Calculated properties

## Pd3Pt4Fe (space group I4/mmm)
DFT (LDA) results
remark: doubtful: it includes the strain energy of another functional's geometry
heat of formation: -0.10 eV atom⁻¹

## LiSrP (space group P-6m2)
rMS-RPBEl results
heat of formation: -0.92 eV atom⁻¹